OH-terminated α-cristobalite SiO$_2$(101) with 4.9 single Si-OH groups per nm², band of the Mo-O stretch of O bonded to Mo and Si (mixed with the Si-O stretch of O bonded to Mo and Si; bend of OH bonded to Si; one mode per cell) at the reacting site before the step O-MoCl4* + BEt3 → O-MoEtCl3* + BEt2Cl (earlier: MoCl5 binds at O-H and loses Cl as HCl), supercell cross-section 1.6 nm²; r2SCAN+rVV10 (remark: such values missed their lab check in r2SCAN+rVV10); ω$_{harm}$ 960 cm⁻¹